Computed values

Q: What does HISS give for amorphous indium tungsten zinc oxide (In:W:Zn = 3:1:2 in atomic ratio) with interstitial hydrogen (remark: a learned potential made the glass; not checked against measurements; single trapped electrons weren't searched, and may be lower in hybrids)?
A: The σ[ε(+1/-1)] across samples (lowest-energy site for each q, only the hydride for q = -1) is 0.16 eV and the σ over samples of E(+1/-1), each charge state at its most stable site is 0.35 eV.

Task: estimate the DFT-HSE06 result for amorphous indium aluminum zinc oxide (In:Al:Zn = 3:1:2 in atomic ratio) with interstitial hydrogen (remark: a learned potential made the glass; not checked against measurements; the RPA puts such levels lower in energy).
Answer: σ[ε(+1/-1)] across samples (lowest-energy site for each q, only the hydride for q = -1) 0.07 eV

Q: What does DD-PBE0 give for H interstitial in an amorphous In-Si mixed oxide (In:Si = 14:1 by moles of metal) (remark: a learned potential made the glass; not checked against measurements)?
A: The σ[ε(+1/-1)] across samples (lowest-energy site for each q, only the hydride for q = -1) is 0.16 eV.

Task: estimate the DFT-r2SCAN result for H interstitial in an amorphous In-Ge mixed oxide (In:Ge = 5:1 by moles of metal) (remark: a learned potential made the glass; not checked against measurements; the RPA puts such levels lower in energy).
Answer: σ[ε(+1/-1)] across samples (lowest-energy site for each q, only the hydride for q = -1) 0.12 eV